First-principles data

Compound, Symmetry, Case, Functional, Calculated band gap [eV]
(110)-oriented ZrPdAg surface, I4mm, d_slab = 12.3 Å, HSE06, 0.00
Pt₂B, -, "(10-11)-oriented film, ca. 10 Å thick, outermost platinum exchanged for palladium", WC, 0.00
(101)-oriented VCo₄Al₅ surface, P4/mmm, d_slab = 8.3 Å, PBEsol+DMFT, 0.00
rock-salt magnesium monosulfide, Fm-3m, -, HSE06, 3.81
(100)-oriented CdGe₂O₅ surface, P-1, d_slab = 9.7 Å, rVV10, 1.63
(0001)-oriented Ti₃AsSe₃ surface, P6₃/m, d_slab = 7.0 Å, PBEsol, 0.00
Lu₂O₂Se (lutetium oxyselenide), P-3m1, "(11-20) facet, d_slab = 5.6 Å", r2SCAN, 2.02
(10-10)-oriented Ru₅Rh surface, R32, d_slab = 6.7 Å, HSE06, 0.00
(11-20)-oriented ordered Cd₀.₅Hg₀.₅S surface, P3m1, d_slab = 8.3 Å, HSE12s, 2.30
Ni2ZnSn3Pb, Cm, -, HISS, 0.00
CaIrP, P2₁3, -, HSE12s, 0.00
(10-10)-oriented Hf₃Ir₂CuAl₃ surface, P-62m, d_slab = 18.6 Å, r2SCAN, 0.00